First-principles data

the gas-phase dissociative ionization e⁻ + EtCHO → CH2CH2CHO⁺ (much stretched) + H + 2 e⁻ (parent molecule: propanal) was studied in CCSD(T)//ωB97X-D3(BJ) (remark: DFT may falsely share the charge between the ion's pieces), where its thermochemical threshold energy at 0 K equals 12.43 eV. A surface O atom (bonded to Si, and to C of the adsorbate; 0.9 Å below the adsorbate-free surface's top heavy atom) beside reacted acetone (inserted into a surface Si-O bond) on am-SiO2 with a surface F concentration of 4.1 at./nm² (adsorption density 0.69 nm⁻²) was studied in PBEsol ΔSCF on r2SCAN+rVV10 geometries (remark: its lab check passed, but had no case like this; one small patch, and a learned potential made the glass; the surface is metastable, as it has a lower form; other products may be lower), where its core-level O 1s binding energy (from the vacuum level of the adsorbate-free surface, calibrated to one measured line) equals 538.39 eV and its core-level O 1s binding-energy shift (relative to the substrate's own line) equals -0.39 eV.